formula & symmetry & theory & nearest neighbours (Nb–Pd) [Å] & nearest neighbours (Pd–Pd) [Å] & nearest neighbours (Pd–In) [Å] \\
\hline
In$_{3}$Pd$_{12}$Nb & No. 123 & r²SCAN & 2.74 & 2.74 & 2.80 \\